When a parallel bilayer of CdCl2 on GaSe midway between AbbA BcA and AbbA CaB stacking (stacking notation starts at the bottom, capitals mark anions, common in-plane lattice imposed on the layers) is calculated with r2SCAN+rVV10 (remark: not checked against measurements), the stacking energy relative to AbbA BcA is 12.39 meV per unit cell, the d_int (distance between the layers' facing atomic planes) is 3.280 angstrom and the electrostatic potential of the top vacuum region relative to the bottom one is 47.4 mV.